Simulation summary

According to r²SCAN on HSE06 geometries, the complex formed by a Zr atom occupying a Si lattice site and a Zr atom occupying a Si lattice site (Zr<sub>Si</sub>–Zr<sub>Si</sub>) in α-quartz SiO<sub>2</sub> (P3<sub>2</sub>21) (charge +1, spin 1/2, about C1 symmetry, nucleus: Zr with 4 O at 1.91 to 2.10 Å, part of the defect, 2.1 Å from the atom with the most spin) (remark: the isotropic part lacks core polarization; in a test radical the isotropic part was over 25% off the all-electron value) has a Zr-91 spin-dipolar hyperfine constant A<sub>dip</sub> (A∥ = A<sub>iso</sub> + 2A_dip) of -4.68 MHz.
According to r²SCAN+rVV10//rev-vdW-DF2, solid Fe(C5H4Cl)(C5H5) (C5H4Cl has SMILES Clc1cc[cH-]c1) (molecular crystal, space group P21/c, 8 formula units per primitive cell, an ordered model of a disordered crystal) (remark: the same calculation in rev-vdW-DF2 missed its lab check on differences between like compounds) has a sublimation energy at 0 K without ZPE of 89.4 kJ mol⁻¹ and an enthalpy of sublimation at 298 K, estimated as the static sublimation energy minus 2RT of 84.4 kJ mol⁻¹.
According to r²SCAN-D4/SMD//B3LYP-D4, the aqueous oxidation of the Si-H bond of SiH(CH3)2-H (a cluster model of hydrogen-rich SiC or SiCO) by H2O2 (3 further explicit waters, etchant at 1 mol/L, one-step oxidation) (remark: this method missed its lab check; another saddle is lower in this method) has an activation free energy at 25 °C (largest rise from the reactants or any earlier minimum) of 113.0 kJ mol⁻¹ and a common logarithm of the transition-state theory (TST) rate per bond per second in 1 molar etchant at 25 °C of -7.0.
At the HSE06 on r²SCAN geometries level, an O atom (neighbours Ga at 1.85 Å (which has 4 O), Ga at 1.89 Å (4 O), In at 2.13 Å (5 O); 2.38 Å from the defect) at an O vacancy (charge +2; the missing O was bonded to 1 In and 2 Ga; nearest metals Ga at 1.9 Å, In at 2.2 Å, Ga at 2.3 Å, Ga at 3.2 Å and Ga at 3.3 Å) in amorphous indium gallium oxide with an atomic In:Ga ratio of 1:5 (remark: such values missed their lab check; a learned potential made the glass) shows a ¹⁷O quadrupole coupling constant (C_Q) of 6.82 MHz and an EFG asymmetry parameter η of 0.19.
According to harmonic transition-state theory on rev-vdW-DF2, RuCl(CO)(a) → RuCl(a) + CO(a), RuAl(110), Al/Ru termination (remark: this method missed its lab check on barriers; the barrier may be too low, as DFT didn't follow the whole path; an earlier saddle may be higher) has a log10 of the forward rate constant in s⁻¹ at 200 °C of 9.0, a log10 of the forward rate constant in s⁻¹ at 300 °C of 9.8, a log10 of the forward rate constant in s⁻¹ at 400 °C of 10.4 and a log10 of the reverse reaction rate per site in s⁻¹ at unit coverages and 300 °C of 5.9.
According to HSE, a P atom occupying a Zn lattice site (P<sub>Zn</sub>) in ordered Mg<sub>0.5</sub>Zn<sub>0.5</sub>Se (P-4m2) (an ordered alloy) has a 0–0 transition energy for hole capture starting from charge state 0 of 1.75 eV, a Franck-Condon shift d<sub>FC</sub> for capture of a hole by a center of charge 0 of 0.97 eV, an average phonon energy ⟨ħω⟩ for hole trapping at a defect of charge 0 of 15 meV, a Huang–Rhys factor (lower bound) for hole capture in the 0 charge state of 63.0, a classical barrier for nonradiative hole capture in charge state 0 of 0.16 eV and a peak emission energy E<sub>em</sub> for hole capture at charge 0 (if radiative) of 0.79 eV.
According to r²SCAN, the complex formed by a N vacancy and a S atom occupying a N lattice site (V<sub>N</sub>–S<sub>N</sub>) in c-BN (in the lowest form on its migration path) (remark: the pair may not be bound; not checked against measurements) has a minimum principal component of the elastic dipole tensor, charge state +2, Fermi level at the valence band maximum (positive for expansion) of 11.4 eV, an intermediate principal component of the defect elastic dipole in charge state +2, Fermi energy at the valence-band maximum, positive for a defect that expands the host of 25.2 eV and a largest eigenvalue of the defect force-dipole tensor at charge +2, with the Fermi level at the valence band edge (positive when the defect expands the lattice) of 27.1 eV.
At the G0W0 from r²SCAN + r²SCAN relaxation energies level, a Ni atom occupying a Hf lattice site (Ni<sub>Hf</sub>) in tetragonal HfO<sub>2</sub> (remark: less sure for a partly filled d or f shell; the host's gap may be too narrow; not converged with the cell's size; not checked against measurements) shows a charge-state transition level (4−/3−) referenced to the VBM of 5.33 eV.
According to binary-encounter-Bethe (BEB) theory on G0W0 levels//ωB97X-D3(BJ), gaseous Zn(SH)2 (name: bis(sulfanyl)zinc) (remark: this method missed its lab check) has a maximum of the total ionization cross section σ<sub>ion</sub>(E) for electron collisions of 11.3 Å².
At the RPBE ΔSCF on r²SCAN+rVV10 geometries level, a surface Mo atom (bonded to 10 Mo, and to Al of the adsorbate; 0.1 Å below the adsorbate-free surface's top heavy atom) beside the adsorbed product of the step AlHMe2 → AlMe2* + H* on pristine molybdenum (110) substrate (coverage 0.89 per nm²) (remark: its lab check passed, but had no case like this; the product may have lower forms) shows a Mo 3d5/2 core-level binding energy relative to E<sub>F</sub> (calibrated against one experimental peak) of 227.48 eV and a Mo 3d5/2 core-level shift with respect to the substrate line of -0.41 eV.
According to ωB97X-D3(BJ), the exchange reaction MoO<sub>2</sub>Br<sub>2</sub>(g) + In(CH<sub>3</sub>)<sub>3</sub>(g) → MoO<sub>2</sub>(CH<sub>3</sub>)Br(g) + In(CH<sub>3</sub>)<sub>2</sub>Br(g) has a singlet-path TS entropy at 298 K and 1 bar with respect to infinitely separated reactants of -194.4 J/(mol K) and a zero-point vibrational energy contribution to the TS enthalpy relative to the separated reactants, singlet path of 5.1 kJ mol⁻¹.
At the r²SCAN level, PdSi (Pnma) (MnP-type structure, axes b < a < c, in shear on (001) along [010], other stresses relaxed) (remark: the structure may change to another form before the highest stress) shows a volumetric strain at a shear strain of 11.4% of 0.5 %, a volumetric strain at a shear strain of 12.2% of 0.6 % and a volumetric strain at a shear strain of 14% of 0.7 %.
According to r²SCAN molecular dynamics, the recoil ejection of SiO2 from the surface of H-capped Si<sub>0.5</sub>Ge<sub>0.5</sub>(100)-(2×1) surface (one H per dimer atom) to which 3.3 O per nm² have been added (kick along the outward normal to the group SiO2 as a whole with ligands that it shared with its neighbours, which has 1 Si-Ge, 1 Si-O and 2 O-Si bonds to the surface and whose Si lies 2.69 Å below the highest atom, 1.22 nm² cell at 0 K, one trajectory after a recoil of 16.15 eV) has an off-normal angle of the SiO trajectory as it gets clear of the surface of 55 degrees, a parallel kinetic energy E<sub>∥</sub> of SiO on clearing the surface of 1.28 eV, an internal kinetic energy of SiO at the moment of escape of 0.70 eV, an E<sub>kin</sub> of the slab at the instant the ejected SiO clears the surface of 2.72 eV and a Δr<sub>max</sub> of the slab atoms as the ejected SiO comes clear of 1.50 Å.
At the r²SCAN level, a Ga atom (bonded to 4 O; 2.37 Å from the defect) at two interstitial H from a split H2 (charge 0; as one H on metal and a hydroxyl; the metals nearest to either H are Ga at 1.6 Å, Ga at 2.4 Å, Ga at 2.5 Å, Zn at 2.8 Å and Ga at 3.0 Å) in amorphous gallium zinc oxide with an atomic Ga:Zn ratio of 5:1 (remark: such values missed their lab check; a learned potential made the glass) shows a ⁷¹Ga quadrupole coupling constant (C_Q) of 11.8 MHz and an EFG asymmetry parameter η of 0.49.
According to r²SCAN, an O atom (bonded to 2 Ga and 1 Zn; 2.45 Å from the defect) at an O vacancy with one H 3.0 Å away (charge -1; as H on metal; the missing O was bonded to 2 Ga and 2 Zn; the metals nearest to the vacant site are Ga at 1.1 Å, Ga at 1.7 Å, Zn at 2.5 Å, Ga at 3.2 Å and Zn at 3.4 Å) in amorphous gallium zinc oxide with an atomic Ga:Zn ratio of 2:1 (remark: not checked against measurements; a learned potential made the glass; metals trap two of the electrons; includes a lasting rearrangement of the glass; without the cell's charged background, about 0.2 eV higher per unit of positive charge; with the core hole its sign may differ) has an O 1s XPS binding energy shift (initial-state approximation) referenced to the mean of all O sites in the defect-free film of -0.12 eV and an initial-state O 1s core-level shift (CLS) from the same atom's binding energy in the pristine structure of -0.28 eV.
At the PBEsol ΔSCF on HSE06 geometries level, a Si atom (bonded to 2 Si at 2.36 Å and 1 Ge at 2.48 Å; 2.1 Å from the defect's centre; 6.0 Å into the Si0.5Ge0.5 from the interface) at a Ge vacancy (charge -2; 4.9 Å into the Si0.5Ge0.5 from the interface) in a stack of coherent epitaxial Si<sub>0.5</sub>Ge<sub>0.5</sub> film on Si(001) (remark: atoms' shifts narrowly missed their lab check; one small model of the interface; the frozen core made Si's shifts 12% too large in test molecules) shows a Si 2p chemical shift relative to the same atom in the absence of the defect of -0.68 eV, an initial-state contribution to the Si 2p core-level shift relative to the same atom without the defect of -0.49 eV and a Si 2p ΔBE, final-state part (with defect minus without, same atom) of -0.19 eV.